Computed values

wurtzite GaN (P63mc), Mn on Ga's site next to Sn on Ga's site, charge +1, spin 2, about C1 symmetry, nucleus: Ga with 4 N at 1.94 to 1.95 Å, 3.12 Å from the atom with the most spin, mean of 2 alike / PBEsol on HSE06 geometries (remark: the isotropic part lacks core polarization) / isotropic hyperfine parameter a(⁶⁹Ga) 17.9 MHz / b(⁶⁹Ga) (axial hf term, A∥ = a + 2b) 1.09 MHz